Crystal & Space group & System & Method & Theoretical band gap [eV] \\
\hline
O1-NiO2 & P-3m1 & -0.75% uniaxial strain along [1-100] & HSE06+D3(BJ) & 2.36 \\